{"compound": "the reaction NCCN* → CCN* + N* on Ru(0001)", "method": "non-spin-polarized r²SCAN+rVV10//rev-vdW-DF2", "remark": "the same calculation in rev-vdW-DF2 missed its lab check; these minima needn't be the lowest", "Ea (forward, from the last local minimum before the TS) [eV]": 0.523, "transition-state energy relative to the local minimum just after it on the reaction path [eV]": 0.306}
{"compound": "reaction TiCl4* + H* → TiCl3* + HCl* on the N/Ti-terminated TiN(100) surface", "method": "harmonic transition-state theory on rev-vdW-DF2", "remark": "this method missed its lab check on barriers; the saddle is only one stage's, and another may be higher; freeing the products takes more than this barrier; DFT didn't follow the whole path; a reactant or product has no intact minimum", "log10 of the site-normalized forward rate constant in s⁻¹ at unit coverages, 200 °C": -8.0, "log10 of the site-normalized forward rate constant in s⁻¹ at unit coverages, 300 °C": -4.2, "log10 of the site-normalized forward rate constant in s⁻¹ at unit coverages, 400 °C": -1.5}
{"compound": "zinc-blende gallium phosphide", "system": "Mn_Ga, most stable geometry for each charge state", "method": "HSE06", "remark": "it may have changed its form; not checked against measurements", "CTL (0/-1) from the valence band edge at -1% strain, [110] uniaxial loading, most favourable orientation [eV]": 0.227}
{"compound": "atomic H adsorbed on Si-terminated CoSi2(111) precovered with 13.5 Si per nm²", "system": "surface cell area 1.12 nm²", "method": "rev-vdW-DF2", "remark": "this method missed its lab check on clean surfaces", "ΔE_form, H2(g) reference [eV]": -0.39, "change in E_ads with respect to the pristine surface (positive = less strongly bound) [eV]": -0.04}
{"compound": "N + Fe system (two neutral atoms in free space)", "system": "sign convention: + for a positive Fe end, state: lowest found", "method": "scalar-relativistic r²SCAN", "dipole moment at R = 0.125 Å [D]": -0.11, "dipole moment at R = 0.15 Å [D]": 0.21, "dipole moment at R = 0.2 Å [D]": -1.13, "dipole moment at R = 0.25 Å [D]": -0.90, "dipole moment at R = 0.3 Å [D]": -1.13, "dipole moment at R = 0.35 Å [D]": 0.41}
{"compound": "AlBr2Cl* dissociation to AlBr2* + Cl* on the (110) face of the γ phase of TiAl, Al-terminated", "method": "RPBE//rev-vdW-DF2", "remark": "this method puts whole depositions too far uphill", "reaction energy E_rxn, non-interacting separate adsorbates [eV]": 0.06}
{"compound": "a-SiO2 (F coverage: 4.1 nm⁻²)", "system": "reaction Ru(tmm)(CO)3 → Ru(tmm)(CO)2* + CO (Ru(tmm)(CO)3 = tricarbonyl(trimethylenemethane)ruthenium), A = 1.45 nm², P = 10 Pa", "method": "transition-state theory on ωB97M-V//r²SCAN+rVV10", "remark": "r2SCAN+rVV10 missed its lab check on sticking probabilities; a lower path may exist; one patch of a glass that a learned potential made; the slab has a lower form", "kB T² d ln k/dT for the reaction from the adsorbed state at 250 °C [eV]": 1.95, "log10(k/s⁻¹) from the adsorbed state at 250 °C": -5.0, "log10 of the reverse rate constant in s⁻¹ at 250 °C": 8.0, "log10 of the reaction probability at 250 °C": -16.3}
{"compound": "bare C54-TiSi2(001) slab", "system": "reaction Hf(NMe2)4 → C8H23HfN4* + H* (by C-H scission; Hf(NMe2)4 = tetrakis(dimethylamido)hafnium), 1.57 nm² supercell", "method": "RPBE//r²SCAN+rVV10", "remark": "not checked against measurements; the slab has a lower form", "ΔE, separated reactants → adsorbed products [eV]": 0.53}